Simulation summary

r²SCAN+rVV10 run on otherwise clean GaAs(111)A-2×2, reaction AsH2C(CH3)3(g) + CH3* → AsHC(CH3)3* + CH4(g) (exchange with a surface group; the molecule's H atom bonds to the surface group's C atom, and the rest of the molecule stays on the surface) at a surface Ga atom, a neighbouring As bears H, 1.66 nm² cell finished: q_Bader of the reacting C atom at the TS = -0.42 e, q_Bader of the reacting As atom at the TS = 0.29 e, q_Bader of the reacting H atom at the TS = 0.17 e